{"compound": "wurtzite GaN", "space_group": "P63mc", "system": "B on Ga's site next to interstitial N, charge +1, spin 1, about Cs symmetry, nucleus: Ga with 4 N at 1.96 to 2.03 Å, 3.37 Å from the atom with the most spin", "method": "HSE06", "remark": "the isotropic part lacks core polarization", "smallest-magnitude principal value of the ⁶⁹Ga hyperfine tensor [MHz]": -9.95, "middle principal value of A(⁶⁹Ga) by magnitude [MHz]": -12.7, "gallium-69 hyperfine parameter along the principal axis of strongest coupling [MHz]": -12.9}